Simulation summary

## adlayer of Cp on W(110), cell cross-section 1.14 nm^2
r2SCAN+rVV10//rev-vdW-DF2 results
remark: not checked against measurements; lies above a mixture of thinner and denser layers in rev-vdW-DF2
mean energy of formation per adsorbate from CH4(g) and H2(g) at 2.6 per nm²: 4.00 eV

## adlayer of Me-amd on Ni-terminated δ-Ni2Si(100) (axes b < a < c), 1.05 nm² cell, Me-amd: N,N'-dimethylacetamidinate
RPBE//rev-vdW-DF2 results
remark: not checked against measurements; the surface itself rearranges; a forced packing, past saturation
ΔEf per adsorbate at θ = 4.8 nm⁻² (ref. CH4(g), NH3(g), H2(g)): 6.89 eV

## an adlayer of OH on Ni/Si-terminated NiSi(010) (axes b < a < c), 1.16 nm² cell
RPBE//rev-vdW-DF2 results
remark: not checked against measurements; the surface itself rearranges; may be far too high, as forms that rebuild the surface were set aside
mean energy of formation per adsorbate from H2O(g) and H2(g) at 13.9 per nm²: -0.37 eV

## N(CH3)2 adsorbed on Al/Ir-terminated IrAl(110), cell cross-section 1.02 nm^2
r2SCAN+rVV10//rev-vdW-DF2 results
remark: not checked against measurements; the surface itself rearranges; a forced packing, past saturation
ΔEf per adsorbate at θ = 6.8 nm⁻² (ref. CH4(g), NH3(g), H2(g)): 2.67 eV
ΔEf per adsorbate at θ = 7.8 nm⁻² (ref. CH4(g), NH3(g), H2(g)): 3.30 eV

## layer of Ta adatoms on the Si-terminated (10-12) surface of TaSi2, cell cross-section 1.53 nm^2
r2SCAN+rVV10//rev-vdW-DF2 results
remark: not checked against measurements; lies above a mixture of thinner and denser layers in rev-vdW-DF2
average formation energy per adsorbed species at 2.0 per square nanometre, referred to solid tantalum: 0.73 eV

## atomic Ti overlayer on Si-terminated TiSi2(111), Strukturbericht type C54, cell cross-section 1.36 nm^2
optB88-vdW//rev-vdW-DF2 results
remark: not checked against measurements; lies above a mixture of thinner and denser layers in rev-vdW-DF2; the program warned about an electronic state; may be far too high, as forms that rebuild the surface were set aside
average formation energy per adsorbed species at 13.2 per square nanometre, referred to solid titanium: 0.04 eV

## adsorbed CHC on the (321) surface of molybdenum, cell cross-section 1.11 nm^2
r2SCAN+rVV10//rev-vdW-DF2 results
remark: a forced packing, past saturation
mean energy of formation per adsorbate from CH4(g) and H2(g) at 11.7 per nm²: 2.82 eV

## an adlayer of CH on Co/Si-terminated CoSi2(110), 1.21 nm² cell
optB88-vdW//rev-vdW-DF2 results
remark: not checked against measurements; the surface itself rearranges; lies above a mixture of thinner and denser layers in rev-vdW-DF2
mean energy of formation per adsorbate from CH4(g) and H2(g) at 7.4 per nm²: 1.35 eV